DFT results

| compound | space group | system | theory | remark | net spin on the atom (in its Voronoi cell) [electrons] |
|---|---|---|---|---|---|
| monoclinic HfO2 | P21/c | S on O's site next to interstitial Cu, charge 0, spin 1/2, on the O site with 3 Hf at a mean 2.08 Å, about C1 symmetry, nucleus: Cu with 2 O at 1.98 to 2.31 Å, 1 S at 2.20 Å and 4 Hf at 2.65 to 2.84 Å, part of the defect and with the most spin | DD-PBE0 on HSE06 geometries | this charge is never the stable one | 0.275 |